DFT results

Calculations on Hg substituting for Cd (next to 1 S and 3 Se) in Mg2Cd2S3Se in P3m1 (1 in 8) with DFT-PBEsol yield a substitution energy of 0.82 eV. With vdW-DF-cx, we obtain for Cl substituting for S in beta-HgS in F-43m (1 in 16) (remark: doubtful: it includes the strain energy of another functional's geometry) a substitution energy of 0.22 eV. With PET-OMat-S (machine-learned potential), we obtain for FePd₃ in I4/mmm an elastic constant C44 of 91.25 GPa, a Poisson's ratio (Hill average) of 0.316, a longitudinal speed of sound in a polycrystal of 4.507 km/s, a transverse speed of sound in a polycrystal of 2.337 km/s and an elastic Debye temperature of 317.9 K. With DFT-PBEsol, we obtain for Np₂NSb in R-3m a volume of 19.1 Å³ per atom. Calculations on the (010) surface of Au3In2Sn in P21/m (3.8 Å film) with DFT-r2SCAN (remark: doubtful) yield a density of states within about 0.2 eV of the Fermi level of 0.458 states/eV per atom. Calculations on a neutral Ba vacancy (18-fold site) in Ba3Cu3Si2 in R-3m (32-atom cell, from the pure elements) with DFT-HSE06 (remark: doubtful: it includes the strain energy of another functional's geometry) yield a formation energy of 0.55 eV. Calculations on a two-dimensional structure of O3-NiO₂ (3 layers thick) with TASK yield an electron affinity of 6.97 eV. With DFT-r2SCAN, we obtain for CaYRh₄Sn₂ (11-20) in P-6m2 (film 4.4 angstroms in thickness) a density of states within about 0.2 eV of the Fermi level of 0.803 states/eV per atom.